{"formula": "ZrVB4", "sg": "Immm, orthorhombic", "xc": "PET-OMat-S (machine-learned potential)", "Voigt–Reuss–Hill shear modulus [GPa]": 212.4, "VRH Young's modulus [GPa]": 494.0, "ν_VRH": 0.163, "longitudinal wave velocity of the polycrystalline aggregate [km s⁻¹]": 9.709, "polycrystalline transverse sound velocity [km s⁻¹]": 6.161, "Debye temperature from elastic constants [K]": 963.7}
{"formula": "Cu2TlAlTe4", "sg": "I-42m, tetragonal", "xc": "DFT (PBEsol)", "Voigt–Reuss–Hill shear modulus [GPa]": 20.36, "VRH Young's modulus [GPa]": 53.92, "single-crystal elastic constant C11 [GPa]": 67.73, "single-crystal elastic constant C12 [GPa]": 41.55, "single-crystal elastic constant C13 [GPa]": 43.18, "single-crystal elastic constant C33 [GPa]": 69.05}
{"formula": "TaZr2W2Mo", "sg": "Amm2, orthorhombic", "xc": "PET-OMAD-S (machine-learned potential)", "Voigt–Reuss–Hill shear modulus [GPa]": 48.64, "VRH Young's modulus [GPa]": 133.3, "ν_VRH": 0.371, "longitudinal wave velocity of the polycrystalline aggregate [km s⁻¹]": 4.253, "polycrystalline transverse sound velocity [km s⁻¹]": 1.928, "Debye temperature from elastic constants [K]": 249.3}
{"formula": "YZn2Ge", "sg": "P4/mmm", "xc": "PET-OMAD-S (machine-learned potential)", "Voigt–Reuss–Hill shear modulus [GPa]": 49.31, "VRH Young's modulus [GPa]": 122.3, "single-crystal elastic constant C11 [GPa]": 145.4, "single-crystal elastic constant C12 [GPa]": 62.46, "single-crystal elastic constant C13 [GPa]": 46.56, "single-crystal elastic constant C33 [GPa]": 112.3}
{"formula": "Ba3SrCa4Sn4", "sg": "Pm, monoclinic", "xc": "PET-MAD-S 1.6 (machine-learned potential)", "Voigt–Reuss–Hill shear modulus [GPa]": 17.63, "VRH Young's modulus [GPa]": 44.25, "highest zone-center phonon frequency of the computed cell [cm⁻¹]": 177.4, "enthalpy of mixing ΔH_mix from the Pnma end members BaCaSn and SrCaSn [meV atom⁻¹]": 2.292, "ν_VRH": 0.255, "longitudinal wave velocity of the polycrystalline aggregate [km s⁻¹]": 3.567}
{"formula": "MgCd4ZnSe6", "sg": "P3m1, trigonal", "xc": "PET-MAD-S 1.6 (machine-learned potential)", "Voigt–Reuss–Hill shear modulus [GPa]": 17.69, "VRH Young's modulus [GPa]": 47.44, "single-crystal elastic constant C11 [GPa]": 73.28, "single-crystal elastic constant C12 [GPa]": 38.48, "single-crystal elastic constant C13 [GPa]": 34.44, "single-crystal elastic constant C33 [GPa]": 86.01}
{"formula": "Rb4TlF5", "sg": "I4, tetragonal", "xc": "PET-MAD-S 1.6 (machine-learned potential)", "Voigt–Reuss–Hill shear modulus [GPa]": 12.67, "VRH Young's modulus [GPa]": 33.33, "single-crystal elastic constant C11 [GPa]": 57.05, "single-crystal elastic constant C12 [GPa]": 18.21, "single-crystal elastic constant C13 [GPa]": 15.38, "single-crystal elastic constant C33 [GPa]": 59.67}
{"formula": "Sr3Ag2Cd2P4", "sg": "P-3m1, trigonal", "xc": "PET-OMat-S (machine-learned potential)", "Voigt–Reuss–Hill shear modulus [GPa]": 32.67, "VRH Young's modulus [GPa]": 81.82, "single-crystal elastic constant C11 [GPa]": 115.8, "single-crystal elastic constant C12 [GPa]": 39.20, "single-crystal elastic constant C13 [GPa]": 29.59, "single-crystal elastic constant C33 [GPa]": 78.60}
{"formula": "Sr3CaZn2", "sg": "P4/mmm, tetragonal", "xc": "SevenNet-0 (machine-learned potential)", "Voigt–Reuss–Hill shear modulus [GPa]": 9.01, "VRH Young's modulus [GPa]": 23.21, "single-crystal elastic constant C11 [GPa]": 33.98, "single-crystal elastic constant C12 [GPa]": 10.54, "single-crystal elastic constant C13 [GPa]": 13.58, "single-crystal elastic constant C33 [GPa]": 22.90}
{"formula": "BaSrCaB2O6", "sg": "Cm, monoclinic", "xc": "DFT (PBEsol)", "Voigt–Reuss–Hill shear modulus [GPa]": 39.08, "VRH Young's modulus [GPa]": 102.5, "highest zone-center phonon frequency of the computed cell [cm⁻¹]": 1240, "enthalpy of mixing ΔH_mix from the C2/m end members Ba2CaB2O6 and Sr2CaB2O6 [meV atom⁻¹]": 8.515, "ν_VRH": 0.311, "longitudinal wave velocity of the polycrystalline aggregate [km s⁻¹]": 5.662}
{"formula": "Zr3CuAu5Al3", "sg": "Imm2, orthorhombic", "xc": "EAM (force field)", "Voigt–Reuss–Hill shear modulus [GPa]": 13.64, "VRH Young's modulus [GPa]": 39.19, "ν_VRH": 0.437, "longitudinal wave velocity of the polycrystalline aggregate [km s⁻¹]": 3.427, "polycrystalline transverse sound velocity [km s⁻¹]": 1.149, "Debye temperature from elastic constants [K]": 146.4}
{"formula": "Zn4SSe2Te", "sg": "Cmmm, orthorhombic", "xc": "SevenNet-l3i5 (machine-learned potential)", "Voigt–Reuss–Hill shear modulus [GPa]": 26.26, "VRH Young's modulus [GPa]": 69.88, "ν_VRH": 0.331, "longitudinal wave velocity of the polycrystalline aggregate [km s⁻¹]": 4.126, "polycrystalline transverse sound velocity [km s⁻¹]": 2.076, "Debye temperature from elastic constants [K]": 256.5}